water attack on cluster-modeled HfO2 (Hf(OH)3-OHf(OH)3) with Hf-O bond rupture in aqueous solution, 3 extra explicit H2O, pure water, hydrolysis reaction
functional: ωB97M-V/C-PCM//B3LYP-D4
remark: this method missed its lab check; includes the metal's uptake of water; the metal may hold too few waters; forms with a further bridge, which can be much lower, were left out
complexation free energy at 25 °C (reactant complex minus separated reactants): -156.7 kJ/mol
G(TS) − ΣG(isolated reactants) for Hf–O bond cleavage at 25 °C: -89.4 kJ/mol
Gibbs energy ΔG of the post-reactive complex relative to the reactants at infinite separation (25 °C): -106.4 kJ/mol

gas-phase formation of H⁻ and InH2(OH2) from the loosely held adduct InH3(OH2)⁻
functional: ωB97M-V//ωB97X-D3(BJ)
remark: not checked against measurements
energy of dissociation at 0 K: 2.85 eV

formation of the OH⁻ fragment ion from gas-phase CF3COOH⁻ by neutral loss of CF3CO, parent molecule: trifluoroacetic acid
functional: ωB97M-V//ωB97X-D3(BJ)
remark: not checked against measurements; the ion is at best metastable
energy of dissociation at 0 K: 2.93 eV

2-atom Bi nucleus on a Cu(111) substrate, most stable cluster geometry obtained, surface reaction not included
functional: PBEsol
remark: the same calculation in r2SCAN+rVV10 missed its lab check
cluster binding energy per atom vs. separated adatoms on the surface (positive = bound): 0.17 eV
detachment energy of one atom to an isolated adatom: 0.35 eV
per-atom atomization energy of the supported cluster, to free atoms and the bare surface: 3.44 eV

H interstitial in amorphous In-Ga-Zn-O (In:Ga:Zn = 2:3:1), 174-atom cell, configuration 6
functional: DD-PBE0
remark: a learned potential made the glass; the activation energy is too high, to judge by measurements
long-range diffusion barrier relative to the most stable site, q = +1: 1.50 eV

CCCCC* fragmentation step giving CCC* + C2* on a θ-CuAl2(001) slab terminated by Al
functional: RPBE//rev-vdW-DF2
remark: the surface itself rearranges
intrinsic activation energy of the surface step, from the adsorbed reactant: 1.66 eV

single H-for-Si substitution 4.4 Å under the mixed Co–Si termination of CoSi(100), H sits at the side of the vacancy, whose formation is included
functional: BEEF-vdW on rescaled rev-vdW-DF2 geometries
remark: the same calculation in rev-vdW-DF2 missed its lab check on pure metals; the clean slab may be magnetic
substitution energy (H taken from gaseous ½ H2, Si returned to solid Si): 2.29 eV

LaBr⁻ formation by electron attachment to gas-phase LaOBr with loss of a neutral oxygen atom
functional: PBE0-D3(BJ)//ωB97X-D3(BJ)
remark: not checked against measurements
E_th (thermochemical, 0 K): 6.54 eV

the gas-phase dissociative ionization e⁻ + MoCp2F2 → MoCp2F⁺ + F + 2 e⁻
functional: ωB97M-V//ωB97X-D3(BJ)
remark: not checked against measurements
E_th (thermochemical, 0 K): 9.98 eV

w-CoO(0001) with a bridging OH density of 5.7 × 10¹⁴ cm⁻² (Co native oxide model), reaction MoCl5 → MoCl4* + Cl* at a full inhibitor layer of acetylacetone (enol) (bound by Hacac + OH* → C5H7O2* + H2O; 2.8 per nm²), less one molecule per cell,, 1.40 nm² supercell
functional: r²SCAN+rVV10
remark: not checked against measurements; a product has no bond to the surface, and might desorb; a surface atom is drawn up, over an unknown barrier
reaction energy from the separated reactants to the adsorbed products: -3.52 eV

wurtzite AlN, magnesium–silicon defect pair (Mg_Al–Si_Al), most favourable atomic arrangement for each defect charge
functional: HSEsol
remark: not checked against measurements
relaxation volume in charge state 0: 1.0 Å3
rate of change of formation energy with (001) in-plane biaxial tensile strain at charge 0: -33 meV/%
lowest slope of formation energy vs. tensile strain among defect orientations, uniaxial stress along [100], charge 0: -21 meV/%
strain derivative of the defect formation energy for uniaxial stress along [100] (tensile strain positive), charge state 0, maximum over defect orientations: -7 meV/%

perovskite phase of SrTiO3, (111) film clamped to the lattice of SrIrO3, space group Cc, pseudocubic axes a ≤ b ≤ c
functional: r²SCAN+rVV10
remark: this method missed its lab check; functionals disagree on how polar it is; the cell is polar, so this may be a frozen ferroelectric's response; r2SCAN+rVV10 missed a lab check of how strain shifts anatase's soft mode; omits the quantum motion that keeps real SrTiO3 non-polar
polar soft-mode frequency ω_SM along a: 37 cm⁻¹
soft-mode frequency ω_s in the b direction: 36 cm⁻¹
soft-mode frequency (E ∥ c): 36 cm⁻¹
a-axis soft-mode contribution normalized to the a-axis ionic dielectric constant: 0.18
proportion of the ionic dielectric response along b arising from the soft phonon: 0.33
soft-mode fraction of the ionic dielectric tensor component ε_ion,cc: 0.33

[Ir(OH)5(H2O)]- (solvent: water), octahedral, spin multiplicity 2
functional: ωB97M-V/SMD//B3LYP-D4 with no outer waters
IAO charge on Ir: 1.68 e
IAO-derived charge of the aquo ligand: 0.19 e
IAO group charge averaged over the hydroxide ligands: -0.57 e
intrinsic atomic orbital (IAO) charge of the most positive hydrogen: 0.441 e
net spin population (α − β) on Ir: 0.76

the reaction IrCp(CO)2(g) + 25/4 O2(g) → Ir(s) + 5 CO2(g) + 2 CO(g) + 5/2 H2O(g)
functional: ωB97M(2) with measured sublimation enthalpies
remark: the same calculation in ωB97M-V missed its lab check
reaction enthalpy ΔH at T = 298 K: -26.03 eV

clean (110) surface of tungsten, reaction HfCp(NMe2)3 → C11H22HfN3* + H* (by C-H scission; HfCp(NMe2)3 = (cyclopentadienyl)tris(dimethylamido)hafnium) at a full inhibitor layer of ethanol (bound by EtOH → C2H5O* + ½ H2; 6.7 per nm²), less one molecule per cell,, at a gas pressure of 10 Pa, in a 1.48 nm² simulation cell
functional: transition-state theory on r²SCAN+rVV10
remark: not checked against measurements; a product has no bond to the surface, and might desorb; assumes that the H is carried off; the inhibitors move aside, over an unknown barrier; the reference layer relaxed to a lower form; with estimated vibrations
log10 of the net turnover frequency in s⁻¹ at 150 °C, neglecting competing reactions: -22.7
log10 of the net turnover frequency in s⁻¹ at 250 °C, neglecting competing reactions: -19.8
log10 of the net turnover frequency in s⁻¹ at 350 °C, neglecting competing reactions: -17.7

H interstitial in amorphous In-Ga-Zn-O (In:Ga:Zn = 4:1:1), 174-atom cell, configuration 6
functional: r2SCAN
remark: a learned potential made the glass; the activation energy is too high, to judge by measurements
long-range diffusion barrier relative to the most stable site, q = +1: 1.45 eV

β-Si3N4(0001) with 6.0 NH2 and 6.0 NH per nm², reaction N-SiH2I* + H → N-SiH2* + HI (ligand's removal by a hydrogen atom; following N-H* + SiH2I2 → N-SiH2I* + HI; the grafted Si is bonded to one NH of the surface), 1.50 nm² cell
functional: HSE06-D3(BJ)//r²SCAN+rVV10
remark: not checked against measurements; no other adsorption site was searched
adsorption energy prior to reaction (negative values indicate binding): -0.06 eV

diamond-cubic Ge (Fd-3m), Ru on Ge's site, net spin 0 μB at charge 0 and 1 μB at charge -1
functional: DD-r²SCAN + one-dimensional multiphonon theory with HSE06 coupling
remark: one charge would lose its carrier to a band; such values missed their lab check badly, and real capture can be far faster
direct NMP electron capture cross section, 300 K, charge state 0: 8.7e-16 cm²

α-Al2O3(0001) bearing 15.3 bridging OH groups per nm², after uptake of 5.8 HF per nm², 1.37 nm² surface cell
functional: r²SCAN+rVV10
remark: a rebuilt layer, which a real surface needn't reach
⟨q_Bader⟩, added F, CN_Al = 2: -0.91 e
mean F-Al bond distance for added F coordinated to 2 Al: 1.841 Å

GaN (wurtzite), La content 16.7% of cation sites, (0001) thin film, +2% epitaxial strain, one Ga40La8N48 SQS supercell, lowest unconstrained path found for ferroelectric switching of 48 f.u.
functional: LDA
remark: not checked against measurements
switching barrier E_b: 65.1 meV per formula unit

two-atom system of uncharged Co and Br in free space, lowest state found, referenced to the free atoms
functional: scalar-relativistic CCSD(T)
remark: not checked against measurements
pair interaction energy at an interatomic distance of 1.5 Å: 7.659 eV
pair interaction energy at an interatomic distance of 1.6 Å: 3.523 eV
pair interaction energy at an interatomic distance of 1.8 Å: -0.774 eV
pair interaction energy at an interatomic distance of 2 Å: -2.195 eV

post-reactive complex for AlH(CH3)2 + Si2H6 → AlH2(CH3) + CH3SiH2SiH3 (ligand exchange, gas phase), calculated as a singlet
functional: ωB97X-D3(BJ)
r(Si–C) for the bond made in the reaction: 1.86 Å
Mayer bond order of the Si–C bond formed in the reaction: 1.15

am-SiO2 with a surface OH concentration of 4.1 per nm², surface O atom (bonded to Si, and to Hf of the adsorbate; 0.5 Å below the adsorbate-free surface's top heavy atom; one of 3 alike) beside the adsorbed product of the step O-H* + (O)2HfCl2* → (O)3HfCl* + HCl (earlier: HfCl4 binds at O-H and loses Cl as HCl, then the grafted group loses Cl as HCl to another O-H), coverage = 0.69/nm2
functional: r²SCAN+rVV10
remark: one small patch, and a learned potential made the glass; the surface is metastable, as it has a lower form; the product may have lower forms
O–Si bond length: 1.63 Å
r(O_surf–Hf_ads): 1.98 Å

CH3CHCH2 adsorbed on Ni-terminated δ-Ni2Si(100) (axes b < a < c)
functional: detailed balance with unit sticking on optB88-vdW//rev-vdW-DF2
remark: the same calculation in rev-vdW-DF2 missed its lab check on binding energies
log₁₀ of the desorption rate coefficient in s⁻¹ at 200 °C: 3.1
log₁₀ of the desorption rate coefficient in s⁻¹ at 300 °C: 5.5
log₁₀ of the desorption rate coefficient in s⁻¹ at 400 °C: 7.1

ζ-Nb2O5, substitutional hydrogen on the oxygen site (H_O), 8f site, 2-fold Nb coordination, ⟨d⟩ = 1.94 Å
functional: r²SCAN with HSE06 band edges + a polaron self-interaction correction
remark: the host's gap is unsure; this method missed its lab check
trap level E_t − E_v (0/+1): 3.56 eV
trap depth E_c − E_t (0/+1): 0.50 eV

amorphous HfO2 film surface with an areal OH density of 6.7/nm², reaction [C4H9S]* + MoCl5 → Cl* + [C4H9S]MoCl4 at a full inhibitor layer of butanethiol (bound by BuSH + OH* → C4H9S* + H2O; 3.3 per nm²), 1.19 nm² supercell
functional: optB88-vdW//r²SCAN+rVV10
remark: not checked against measurements; an unconfirmed saddle; one patch of a glass that a learned potential made
transition-state level, with the zero of energy at the separated reactants: -1.24 eV
activation barrier from the adsorbed state: 0.43 eV

WSi2 (tungsten silicide) (I4/mmm), C11b, uniaxial tension along [001] superimposed on a constant 4 GPa hydrostatic pressure, remaining stresses relaxed, stress and strain zeroed at the hydrostatic state
functional: r2SCAN
remark: past the first instability in r2SCAN
interatomic distance of the most elongated W-Si neighbor pair at 10% strain in tension: 2.885 Å
interatomic distance of the most elongated W-Si neighbor pair at 12.5% strain in tension: 2.964 Å
interatomic distance of the most elongated W-Si neighbor pair at 15% strain in tension: 3.051 Å
interatomic distance of the most elongated W-Si neighbor pair at 17.5% strain in tension: 3.138 Å
interatomic distance of the most elongated W-Si neighbor pair at 20% strain in tension: 3.232 Å
interatomic distance of the most elongated W-Si neighbor pair at 22.5% strain in tension: 3.321 Å

InGaZnO4 (amorphous, low density, 5.53 g/cm³), O atom (neighbours In at 2.06 Å (which has 5 O), In at 2.10 Å (5 O), In at 2.12 Å (5 O), Zn at 2.23 Å (5 O)), melt-quench model no. 4, without defects, 1 eV smearing, energy calibration from the experimental ZnO peak position
functional: r²SCAN with half a core hole
remark: not checked against measurements; a learned potential made the glass
O K-edge XAS peak cross-section (1st of 4 peaks): 1.05 Mb
O K-edge XAS intensity at the top of peak 2 of 4 (as a cross section): 0.96 Mb
maximum cross-section of the 3rd of 4 peaks in the O K-edge absorption spectrum: 0.83 Mb
O K-edge XAS peak cross-section (peak 4 of 4): 0.63 Mb

C11b WSi2(110) / 4 atomic planes of bcc Ta(110) / C11b WSi2(110) junction, bottom layer first, near-coincidence cell with 3, 7 and 3 surface unit cells, strain no more than 1.9%, twist angles between neighbouring crystals' close-packed directions θ_1 = 6°, θ_2 = 6°
functional: PBEsol + Landauer transport
remark: the same calculation in r2SCAN missed its lab check on sharp joins of pure metals; an idealized interface; sensitive to the cell, as the crystal has few channels
area-normalized resistance: 8.88 fΩ m²
mean electron reflection probability: 54.7 %
Landauer conductance per unit area: 0.06157 ×10¹⁵ S/m²

gas-phase reaction IrHF5 → IrF4 + HF
functional: ωB97M(2)//PBE0-D3(BJ)
remark: not checked against measurements; a lower saddle may have been missed
single-step enthalpy barrier at 298 K: 76.6 kJ/mol

the gas-phase dissociative ionization e⁻ + MoCp(OH) → Mo(OH)⁺ + Cp + 2 e⁻
functional: B2GP-PLYP-D3(BJ)//ωB97X-D3(BJ)
remark: not checked against measurements
E_th (thermochemical, 0 K): 11.82 eV

intermetallic RuAl (Pm-3m), freestanding 0.63 nm thick membrane with (110) surface orientation, made, slab of 3 atomic layers, ordered N adlayer (7.9 atoms/nm²) on the top surface, 300 K, transport along [1-10]
functional: r2SCAN
remark: not checked against measurements
ballistic conductance per unit width for a Fermi level shift of -0.2 eV: 4.16 G₀/nm
ballistic conductance per unit width for a Fermi level shift of -0.1 eV: 3.78 G₀/nm
ballistic conductance per unit width for a Fermi level shift of +0.1 eV: 2.92 G₀/nm
ballistic conductance per unit width for a Fermi level shift of +0.2 eV: 3.33 G₀/nm